Simulation summary

ZnCa2N2 (I4/mmm) / the study of doping limits (r2SCAN, against HSE06's band edges) / p-type Fermi level limit above Ev 0.42 eV / n-type dopability limit below the conduction-band minimum (CBM) -0.93 eV
ordered Ta0.25Nb0.75C (Cmmm), Mg as a dilute alloying solute / DFT-r2SCAN / solution energy of Mg 0.19 eV / enthalpy of solution of Mg at saturation 0.19 eV / volume change per Mg solute atom -0.2 Å3
Hf2CS MAX phase (P63/mmc) / r2SCAN+rVV10 / density 11.30 g/cc / energy relative to competing phases -45 meV per atom / cohesive energy of the solid 7.57 eV/atom / electronic density of states at the Fermi level N(EF) 0.14 per eV per atom
Cr2Nb2C3 (R-3m) / DFT-r2SCAN / bulk modulus B0 185 GPa
AuCu3-type Pd3Y(111) slab / DFT-r2SCAN (remark: on (111), S next to Pd and Y, H to Pd) / r²SCAN co-adsorption energy of adjacent H2S fragments -1.80 eV
MoYN3 (C2/c) / DFT-r2SCAN / V/N 14.9 Å³/atom
CdAg2SiSe2S2 (C2) / r2SCAN+rVV10 / formation energy from the elements -0.48 eV/atom
Pt2MgSc3 (Fd-3m) / DFT-r2SCAN / density 7.97 g/cc / cohesive energy of the solid 5.14 eV/atom / electronic density of states at the Fermi level N(EF) 0.91 per eV per atom